Simulation summary

LaOBr [P4/nmm], (100) surface, 12.3 Å film by SevenNet-0 (machine-learned potential) -> γ_surf 0.61 J m⁻²